First-principles data

initially bare amorphous HfO2, then modified (O replaced by 2 F: 10.0 per nm²), recoil ejection of HfF from the surface, kick along the outward normal to the group HfF as a whole with ligands that it shared with its neighbours, which has 3 Hf-O, 2 Hf-F and 1 F-Hf bonds to the surface and whose Hf lies 3.39 Å below the highest atom, 1.19 nm² cell at 0 K
functional: r²SCAN molecular dynamics
remark: not checked against measurements; may be off, as the trajectory didn't conserve energy well; a learned potential made the glass
estimated outward translational kinetic energy of emitted HfF3O far from the surface, given a recoil of 18.36 eV: 0.46 eV